DFT results

Within MEAM (force field), Pd4Ni (I4/mmm) is found to have an elastic constant C44 of 76.79 GPa, an isotropic Poisson ratio (VRH) of 0.368, a polycrystalline longitudinal sound velocity of 4.826 km s⁻¹, a transverse wave speed c_T in a polycrystalline solid of 2.205 km s⁻¹ and a Debye temperature from elastic wave velocities of 306.5 K.